DFT results

DFT-PBEsol predicts that a neutral Mo-on-Ti antisite defect in Al12MoTi2W [I4/mmm] (32 atoms per supercell) has an average outward relaxation of the first-neighbor shell around the defect of 0.003 Å and a max. displacement of host atoms of 0.043 Å.
DFT-PBE gives a neutral O vacancy (next to 1 Cd and 2 Sn) in CdSnO3 [C2/m] (30-atom cell) an average outward relaxation of the first-neighbor shell around the defect of -0.147 Å and a max. displacement of host atoms of 0.476 Å.
DFT-PBEsol predicts that a neutral Au-site vacancy (next to 2 As and 1 P) in AsAu4Bi2PSr4 [Imm2] (24 atoms per supercell) has an average outward relaxation of the first-neighbor shell around the defect of 0.041 Å and a max. displacement of host atoms of 0.149 Å.
DFT (r2SCAN) predicts that a neutral Zr-site vacancy in Hf3MoN6WZr [R3] (48 atoms per supercell) has an average outward relaxation of the first-neighbor shell around the defect of 0.079 Å.
DFT-PBEsol gives a neutral Hf-site vacancy (site 1 of 2) in GeHf2O8Si [I-4m2] (36 atoms per supercell) (remark: doubtful: the cell, or its vacuum, may be too small for this result) an average outward relaxation of the first-neighbor shell around the defect of 0.249 Å and a max. displacement of host atoms of 0.398 Å.
DFT (r2SCAN) predicts that a neutral N-site vacancy (site 1 of 2) in Ga2NP [P3m1] (32 atoms per supercell) has an average outward relaxation of the first-neighbor shell around the defect of 0.005 Å and a max. displacement of host atoms of 0.285 Å.
DFT (r2SCAN) predicts that a neutral Si-site vacancy in Pd2Si [Pnma] (24 atoms per supercell) has an average outward relaxation of the first-neighbor shell around the defect of 0.011 Å and a max. displacement of host atoms of 0.227 Å.
DFT-PBEsol predicts that a neutral O vacancy in CaSeO4 [I41/a] (24-atom cell) has an average outward relaxation of the first-neighbor shell around the defect of -0.111 Å and a max. displacement of host atoms of 0.212 Å.